Simulation summary

orthorhombic lanthanum yttrium oxide, As-for-O substitution (4-fold site), sublattice concentration 1/24 by PBEsol → substitution energy 7.39 eV
Hg10SSeTe8 [P1], Bi substituting for Te (site 7 of 8), 1 in 16 by PET-OMat-S (machine-learned potential) → substitution energy 1.05 eV
Mo3VS3Te5 [P1], W-for-Mo substitution (site 1 of 3), sublattice concentration 1/6 by r²SCAN+rVV10 → substitution energy 0.46 eV
HgZn5S6 (mercury zinc sulfide) [P3m1], Cl-for-S substitution (site 5 of 6), sublattice concentration 1/24 by r²SCAN+D3(BJ)-ATM → substitution energy 1.30 eV